Calculated properties

Within r2SCAN meta-GGA, CaGa10O16 (space group R3m) is found to have a formation energy of -2.13 eV/atom.

Ba3Lu2O6 (space group Cmce) was studied in HSE06 hybrid DFT, where its computed least direct gap equals 3.87 eV and its computed band gap with spin-orbit coupling equals 3.87 eV.